Calculated properties

According to r2SCAN+rVV10, orthorhombic ZrAg2BaS4 (I222, no. 23) has a bulk over shear modulus of 3.09, a longitudinal sound speed of 3.55 km/s, a transverse sound speed of 1.69 km/s, a mean sound speed of 1.90 km/s, a Debye temperature of 194 K and a minimum lattice thermal conductivity of 0.45 W/(m K).

At the r2SCAN+rVV10 shifted to the HSE06 gap level, tetragonal NaRbTe (P4/nmm, no. 129) shows a refractive index at 589 nm (across c) of 2.15 and a refractive index at 589 nm (along c) of 2.18.

According to DFT-r2SCAN, trigonal Al2Cu3Pt4 (P-3m1, no. 164) has an absorption of a small sphere in water (400 to 700 nm) of 23 μm²/μm³ and an absorption of a small sphere in water (700 to 1350 nm) of 4.4 μm²/μm³.

At the DFT-r2SCAN level, monoclinic Ni7Hf2 (C2/m, no. 12) shows a colour CIELAB (L*) of 81, a colour CIELAB (a*) of 1, a colour CIELAB (b*) of 6 and a colour CIELAB (C*) of 6.

At the DFT-r2SCAN level, tetragonal AuAg2Ca3 (P4/mmm, no. 123) shows a colour CIELAB (L*) of 81, a colour CIELAB (a*) of 3, a colour CIELAB (b*) of 9 and a colour CIELAB (C*) of 9.

At the DFT-r2SCAN level, triclinic AgPdLa3 (P-1, no. 2) shows a states at the Fermi level of 0.85 per eV per atom.

According to DFT-r2SCAN, orthorhombic In10Ag2Ba (Fmmm, no. 69) has an interband ε2 (0.5 eV) of 137, an interband ε2 (0.75 eV) of 87, an interband ε2 (1 eV) of 74, an interband ε2 (1.25 eV) of 57, an interband ε2 (1.5 eV) of 44 and an interband ε2 (2 eV) of 25.

According to DFT-r2SCAN, monoclinic Mg2Li3SbO6 (C2/m, no. 12) has a nearest neighbours (Sb–O) of 1.99 Å, a nearest neighbours (Mg–O) of 2.08 Å and a nearest neighbours (Li–O) of 2.14 Å.

At the DFT-HSE06 level, orthorhombic CoNiNa2F8 (Cmmm, no. 65) shows a theoretical least direct gap of 3.56 eV.

According to DFT-r2SCAN, Ba5Au2Zn (I4/mcm) has a theoretical band gap with spin-orbit coupling of 0.00 eV.

According to DFT-r2SCAN, trigonal Ti3HfC2Sb2 (P3m1, no. 156) has an interband ε2 (0.5 eV) of 48, an interband ε2 (0.75 eV) of 35, an interband ε2 (1 eV) of 31, an interband ε2 (1.25 eV) of 30, an interband ε2 (1.5 eV) of 23 and an interband ε2 (2 eV) of 19.

According to DFT-r2SCAN, cubic Re7U4Si6 (Im-3m, no. 229) has a site moments (U) of 0.75 μB.

At the r2SCAN+rVV10 level, Cs2TaCl4F2 (C2/m) shows a Neel temperature of 8.2 K, a mean field temperature of 15 K, a Curie Weiss temperature of -15 K, a magnon bandwidth of 7.9 meV, a fastest magnon speed of 6.2 km/s and a slowest magnon speed of 0.62 km/s.

According to r2SCAN+rVV10, monoclinic Bi2Pt2Sr (P2_1/m, no. 11) has a reflectance (450 nm) of 40 %, a reflectance (550 nm) of 46 %, a reflectance (633 nm) of 50 % and a reflectance (650 nm) of 52 %.

According to r2SCAN+rVV10, RbCoOSe (P21) has an electrons per atom (filled shells, Rb 4p) of 6.0, a band centre from the valence band top (filled shells, Rb 4p) of -11.70 eV, an electrons per atom (filled shells, Co 3d) of 7.3, a band centre from the valence band top (filled shells, Co 3d) of -2.84 eV, an electrons per atom (filled shells, O 2p) of 5.2 and a band centre from the valence band top (filled shells, O 2p) of -4.67 eV.

According to DFT-r2SCAN, Ba2SnOF6 (Cc) has an electron density of states mass of 0.70 m_e, an effective density of conduction states at 300 K of 1.5e+19 per cm³, a distance to the next conduction band of 2.62 eV, a hole mass of 7.4 m_e, a hole density of states mass of 6.5 m_e and an effective density of valence states at 300 K of 4.2e+20 per cm³.

According to r2SCAN+rVV10, SnCsIBr2 perovskite (P4/mmm, no. 123) has a mean Bader basin volume (Cs) of 44.4 Å³, a mean Bader basin volume (Sn) of 22.4 Å³, a mean Bader basin volume (I) of 52.0 Å³ and a mean Bader basin volume (Br) of 42.8 Å³.

According to r2SCAN+rVV10, rhombohedral Pb2SbI (R-3m, no. 166) has an energy above hull of 0.0 meV/atom, a cohesive energy of 2.94 eV/atom, a density of 7.74 g/cm³ and a formation energy with spin-orbit coupling of -0.268 eV/atom.

According to DFT-r2SCAN, tetragonal AlTiSc2C (P4/mmm, no. 123) has a shear modulus of 100 GPa, a Young's modulus of 236 GPa, a Poisson ratio of 0.18, a density of 3.48 g/cm³, a hydrostatic bulk modulus of 121 GPa and a universal anisotropy index of 0.10.

At the DFT-r2SCAN level, tetragonal Al4Zn3AgLa2 (P-4m2, no. 115) shows a bulk modulus of 79 GPa.

At the DFT-r2SCAN level, tetragonal Ir5Nb4Sb5 (I-4, no. 82) shows a hole mass (in the ab plane) of 1.3 m_e and a hole mass (along c) of 0.66 m_e.

According to DFT-r2SCAN, orthorhombic Rh2CeO5 (Pnma, no. 62) has a formation energy of -2.0 eV per atom.

According to DFT-r2SCAN, tetragonal ZnPt3Hf2 (P4mm, no. 99) has a states at the Fermi level per eV per atom of its element (Hf 5d) of 0.41, a states at the Fermi level per eV per atom of its element (Pt 5d) of 0.12 and a states at the Fermi level per eV per atom of its element (Zn 3d) of 0.003.

At the r2SCAN+rVV10 level, Ba8Sb3AsI4 (R-3m) shows a mean Bader charge (Ba) of 1.35 e, a mean Bader charge (Sb) of -1.84 e, a mean Bader charge (As) of -1.90 e and a mean Bader charge (I) of -0.84 e.